Calculated properties

O vacancy in the vicinity of the a-SiO2/a-ZrO2 interface, distance to interface 2 = 2.7 Å, in a-SiO2, Si coordination number 2, E_F − E_VBM(a-ZrO2) = 0, μ from the O2 molecule / HISS (remark: one site in one model; not converged with the cell's size; not checked against measurements) / formation energy of the defect with charge q = +2 -0.92 eV / formation energy of the defect with charge q = +1 3.18 eV
zinc-blende SiGe (F-43m), Mn on Si's site, an ordered alloy, charge +1, spin 1, about Td symmetry, nucleus: Mn with 4 Ge at 2.51 Å, part of the defect and with the most spin / r²SCAN on HSE06 geometries (remark: may be spin-contaminated) / spin-up minus spin-down electron count in the atom's Voronoi cell 3.928 electrons
reaction of 1,3-cyclohexadiene (chd*) to cyclo[CH2CHCHCHCHCH]* + H* on CH2CHCHCH2-covered Mo(110) with 1.8 CH2CHCHCH2 per nm², 1.12 nm² cell, chd: 1,3-cyclohexadiene / harmonic transition-state theory on r²SCAN+rVV10//rev-vdW-DF2 (remark: the same calculation in rev-vdW-DF2 missed its lab check on clean surfaces' barriers; the layer has a lower arrangement that the search missed; may be too fast, as any rise to the separated fragments isn't counted) / 200 °C forward rate constant, log10(k/s⁻¹) 11.9 / 300 °C forward rate constant, log10(k/s⁻¹) 12.2 / 400 °C forward rate constant, log10(k/s⁻¹) 12.3
GaN, Fe_Ga-N_i pair, charge -1, spin 3/2, about Cs symmetry, nucleus: Ga with 4 N at 1.89 to 1.96 Å, 3.19 Å from the atom with the most spin, mean of 2 alike / DD-PBE0 on HSE06 geometries / ⁶⁹Ga nuclear quadrupole coupling eQV_zz/h -14.4 MHz / spin-up minus spin-down electron count in the atom's Voronoi cell 0.006 electrons
GeO2/Ge(001) interface, interstitial H (charge -1; 7.8 Å into the Ge from the interface; nearest its centre are H at 0.0 Å, Ge at 1.7 Å and Ge at 2.5 Å) in a stack / PBEsol on HSE06 geometries (remark: atoms' shifts narrowly missed their lab check; one small model of the interface) / defect-induced initial-state Ge 2p core-level shift for one atom 1.7 Å from the defect center -0.48 eV / initial-state ΔBE(Ge 2p) due to the defect (avg. of 2 atoms, 2.5 Å from defect center) -0.26 eV / defect-induced initial-state Ge 2p core-level shift for one atom 2.6 Å from the defect center -0.25 eV / initial-state ΔBE(Ge 2p) due to the defect (avg. of 2 atoms, 2.8 Å from defect center) -0.29 eV / initial-state Ge 2p BE shift due to the defect for the atom with the lower of 2 distinct values 2.9 Å from its center -0.30 eV / initial-state Ge 2p core-level shift (CLS) in binding energy due to the defect for a single atom at 2.9 Å from its centre (higher in value of 2 inequivalent sites there) -0.17 eV
a-Al2O3 on a-In3GaZn2O8, Al atom (bonded to 4 O at 1.71 to 1.84 Å; 2.7 Å from the defect's centre; 0.2 Å into the amorphous In3GaZn2O8 from the interface) at an O vacancy (charge +2; 1.2 Å into the amorphous Al2O3 from the interface) in a stack / HSE06 ΔSCF (remark: atoms' shifts narrowly missed their lab check; one small model of the interface; includes a wider rearrangement of the stack; the frozen core made Al's shifts 12% off in test molecules) / change in the same atom's Al 2p binding energy on introducing the defect 0.51 eV
C-type Y2O3, Bi_Y, charge -2, on the Y site with 6 O at 2.25 to 2.33 Å, atom: Bi with 4 O at 2.25 to 2.71 Å, part of the defect / PBEsol ΔSCF on r²SCAN geometries (remark: such values missed their lab check, which had only other elements; the frozen core may make Bi's shifts too large) / ΔE_B(Bi 4f) relative to Bi_Y (q = 0) -1.88 eV
product complex of the gas-phase silylation Co(Me-amd)2 + Si2H6 → Co(Me-amd)(SiH3) + SiH3N(C(CH3)(NCH3))(CH3), quartet; Me-amd: N,N'-dimethylacetamidinate / PW6B95-D3(BJ)//ωB97X-D3(BJ) (remark: not checked against measurements) / H − H(separated reactants) at 298 K -31.1 kJ mol⁻¹